First-principles data

Zn at the Σ3(111)[1-10] coherent twin boundary in fcc Cu, on Cu sites, solute coverage 3.01 atoms/nm² by r²SCAN (remark: the solute's site lies off the boundary plane) → d_min(Zn-Cu) 2.53 Å, Zn solute Bader net charge 0.24 e, normal expansion relative to the clean grain boundary 0.03 Å